Computed values

| Crystal | Symmetry | System | Functional | Remark | Density of states within about 0.2 eV of the Fermi energy [states/eV per atom] |
|---|---|---|---|---|---|
| (110) tetragonal Ni2GaSi surface | P4/mmm | 3.9 Å film | GGA-PBEsol | - | 0.417 |
| ScPtAgZn | - | thin film exposing the (110) face, about 9 Å thick | LDA | doubtful | 0.485 |